## C14 W2Ni3Si, neutral Si-on-Ni antisite, 36-atom cell
GGA-PBE results
remark: doubtful
net magnetic moment of the simulation cell (spin only): 1.886 μB

## ordered Sc0.8In0.2N [I4/m], neutral missing Sc atom, 30-atom cell
GGA-PBEsol results
remark: doubtful
net magnetic moment of the simulation cell (spin only): 0.233 μB
maximum local spin moment: 0.035 μB

## Sr3As2O8 [R-3m], substitutional Sn impurity at the As site, 1 in 4
GGA-PBE results
net magnetic moment of the simulation cell (spin only): 1 μB
maximum local spin moment: 0.266 μB

## WMo2S6 [Cm], substitutional Fe impurity at the Mo site (site 2 of 2), 1 in 6
LDA results
remark: doubtful: the moment doesn't fit the electron count, so bands are partly filled on this k-mesh
net magnetic moment of the simulation cell (spin only): 1.801 μB
maximum local spin moment: 1.023 μB

## Th2N2Se [I4/mmm], substitutional P impurity at the Se site, 1 in 5
GGA-PBEsol results
remark: doubtful: the moment doesn't fit the electron count, so bands are partly filled on this k-mesh
net magnetic moment of the simulation cell (spin only): 0.514 μB
maximum local spin moment: 0.235 μB

## Ti5SiN8 [I-4], neutral native N interstitial, 28-atom cell
GGA-PBE results
remark: doubtful
net magnetic moment of the simulation cell (spin only): 1 μB

## MgZn2O3 [P3m1], Fe substituting for Zn (site 4 of 4), 8.33% Fe
BLYP results
remark: doubtful: the moment doesn't fit the electron count, so bands are partly filled on this k-mesh
net magnetic moment of the simulation cell (spin only): 4.188 μB
maximum local spin moment: 3.639 μB

## MnHfO3 [R3c], neutral missing O atom, 40-atom cell
LDA results
net magnetic moment of the simulation cell (spin only): 0.000 μB
maximum local spin moment: 3.778 μB

## CuAu-ordered InGaP2 [P-4m2], neutral Ga-on-P antisite, 32-atom cell
GGA-PBE results
remark: doubtful
net magnetic moment of the simulation cell (spin only): 0.210 μB
maximum local spin moment: 0.031 μB

## ordered Hf0.5Zr0.5O2 [P-4m2], neutral missing Hf atom, 24-atom cell
GGA-PBE results
net magnetic moment of the simulation cell (spin only): 4.001 μB
maximum local spin moment: 0.577 μB

## MnPS3 [C2/m], neutral H interstitial, 30-atom cell
revTPSS results
remark: doubtful
net magnetic moment of the simulation cell (spin only): 0.020 μB
maximum local spin moment: 4.151 μB

## SiO2 [Fddd], neutral missing Si atom, 36-atom cell
GGA-PBE results
net magnetic moment of the simulation cell (spin only): 4 μB
maximum local spin moment: 0.583 μB

## SiGe2N4 [P1], substitutional In impurity at the Ge site (site 6 of 8), 1 in 8
GGA-PBEsol results
net magnetic moment of the simulation cell (spin only): 1 μB
maximum local spin moment: 0.068 μB

## Cu2AlGaS4 [P-3m1], neutral Ga vacancy, 32-atom cell
GGA-PBE results
remark: doubtful
net magnetic moment of the simulation cell (spin only): 0.311 μB
maximum local spin moment: 0.019 μB

## HfZrGeTiO8 [I-4], neutral missing Ge atom, 60-atom cell
GGA-PBE results
net magnetic moment of the simulation cell (spin only): 4 μB
maximum local spin moment: 0.742 μB

## Al2InN3 [Cmc21], substitutional C impurity at the N site (3-fold site), 1 in 18
r²SCAN results
net magnetic moment of the simulation cell (spin only): 1 μB
maximum local spin moment: 0.360 μB